First-principles data

According to HSE06, NaMgZnBeScSe5 (space group P1) has a computed energy band gap of 2.36 eV. According to r2SCAN+rVV10, a neutral Cd vacancy in Cd16S15 (space group I-43m) (Cd-rich) has a ΔEf of 2.07 eV. According to r2SCAN, cubic aluminum trifluoride(211) surface has a specific surface energy of 1.05 J/m². At the r2SCAN+rVV10 level, LiBaPt (space group P4/nmm) shows a formation energy per atom of -0.59 eV per atom. According to PBEsol, mullite-type Al₄Bi₂O₉(010) surface has a specific surface energy of 0.82 J/m². At the HSE06 level, MgSrC₄ (space group No. 134) shows an electron Fermi-surface complexity factor calculated with the HSE06 hybrid functional of 0.9, a HSE06 electron effective mass along the lightest direction of 0.89 m₀, a HSE06 electron effective mass along the heaviest direction of 1.43 m₀, a smallest HSE06 direct gap between the first and second conduction bands near the band edge of 0.12 eV, an assured HSE06 conduction-band complexity factor of 0.9 and an assured electron DOS mass mde calculated with the HSE06 hybrid functional of 0.96 m₀. According to r2SCAN, Ta₃Ir₄HfBa₈O₂₄ (space group No. 221) has a compression modulus of 187 GPa. According to r2SCAN, YAgS2 (space group R-3m) has a calculated density of 4.02 g/cm^3, an E_hull (compound itself excluded from the hull) of 46 meV atom⁻¹ and a cohesive energy per atom of 4.74 eV per atom. At the r2SCAN+rVV10 level, Ba₆CaZrB₆O₁₈ (space group No. 148) shows a magnetic moment of 0.00 Bohr magnetons per atom. According to r2SCAN, the (102) surface of BaPd2Sn (space group Pnma) has a specific surface energy of 0.82 J/m². At the r2SCAN level, the (530) surface of InGa4Sb5 (space group Cmc21) shows a specific surface energy of 0.46 J/m². According to the study of adsorption in HSE06 (starting from r2SCAN's structures), ZrGa₂BaO₆(001) surface (space group No. 2) has an energy of fluorine adsorption with the Heyd–Scuseria–Ernzerhof (HSE06) functional of 2.35 eV.